First-principles data

Compound	Symmetry	Functional	Independent-particle birefringence Δn in the long-wavelength limit	Long-wavelength refractive index (IPA)
SnICl	Pnma, #62	r²SCAN+rVV10 with independent particles and HSE06's gap, at long wavelengths	0.251	2.49
Na2ZnS2	Ibam, #72	r²SCAN+rVV10 with independent particles and HSE06's gap, at long wavelengths	0.087	2.04
Y6PdBr10	P-1, #2	r²SCAN+rVV10 with independent particles and HSE06's gap, at long wavelengths	0.216	2.79
KZnAs	P6_3/mmc, #194	r²SCAN+rVV10 with independent particles and HSE06's gap, at long wavelengths	0.856	2.81